We ran PBEsol on Pb$_{Al}$ in rhombohedral ordered Sc$_{0.25}$In$_{0.5}$Al$_{0.25}$N (R3m, No. 160) (sublattice concentration 1/4) and found that its substitution energy is 5.55 eV.
When Ge substituting for Al in Sc2VAlO6 (R3) (1 in 4) is calculated with optPBE-vdW (remark: doubtful: it includes the strain energy of another functional's geometry), the substitution energy is 4.71 eV.
When Si substituting for Al in TiNbMoAl (P4mm) (1 in 8) is calculated with PBEsol, the substitution energy is -0.53 eV.
We ran PBEsol on Cu substituting for Ag in Ba3MgAg2 (P4/mmm) (1 in 8) and found that its substitution energy is 0.67 eV.
When Cd$_{Ta}$ in tetragonal TaPd (P4/nmm, No. 129) (sublattice concentration 1/16) is calculated with PBEsol, the substitution energy is 0.82 eV.
We ran PBEsol on Cu substituting for Au in ZrAu2Ga (Fm-3m) (1 in 16) and found that its substitution energy is 0.49 eV.
When Nb substituting for Zr in ZrZn3 (P63/mmc) (1 in 6) is calculated with r2SCAN, the substitution energy is 0.94 eV.
We ran r2SCAN on Ni$_{Co}$ in tetragonal Ru$_6$CoAg (P4/mmm, No. 123) (sublattice concentration 1/4) and found that its substitution energy is 0.04 eV.
When As$_{Te}$ (site 3 of 6) in triclinic Cd$_4$Hg$_3$SeTe$_6$ (P1, No. 1) (sublattice concentration 1/12) is calculated with LDA (remark: doubtful: it includes the strain energy of another functional's geometry), the substitution energy is 1.15 eV.
We ran LDA on B$_{P}$ (8-fold site) in tetragonal NiZrP$_2$ (P4/nmm, No. 129) (sublattice concentration 1/16) (remark: doubtful: it includes the strain energy of another functional's geometry) and found that its substitution energy is 1.64 eV.
We ran LDA on I$_{Se}$ (next to 1 Cd and 3 Zn) in monoclinic ordered Cd$_{0.6}$Zn$_{0.4}$S$_{0.4}$Se$_{0.6}$ (Cm, No. 8) (sublattice concentration 1/9) (remark: doubtful: it includes the strain energy of another functional's geometry) and found that its substitution energy is 1.05 eV.
We ran MACE-MPA-0+D3(BJ) (machine-learned potential) on Sn$_{Ga}$ (site 1 of 3) in trigonal ordered Ga$_{0.5}$Al$_{0.5}$As (P3m1, No. 156) (sublattice concentration 1/12) and found that its substitution energy is 0.68 eV.